Computed values

(013)-oriented GeHfNi surface in Pnma, No. 62, spin-unpolarized
functional: r2SCAN
surface energy γ: 2.0 J/m²

(111)-oriented K₂O₄RbV surface in Pnma, No. 62
functional: r2SCAN
surface energy γ: 0.4 J/m²